Computed values

dimerized Si0.5Ge0.5(100)-(2×1) with all dimer atoms singly capped by hydrogen, etch step (*Ge)(*Si)(*SiH)GeH + H2O2(g) → (*Ge)(*Si)GeH(OH) + *SiH(OH) (H2O2 breaking the Ge-Si dimer bond), Ge with H at 1.54 Å, Si at 2.40 and 2.46 Å and Ge at 2.44 Å in the initial state, 2.46 Å bond ruptured, 1.22 nm² per cell by r2SCAN+rVV10 (remark: one random arrangement of the alloy) → length of the new Ge-O bond in the product 1.83 Å, length of the new Si-O bond in the product 1.63 Å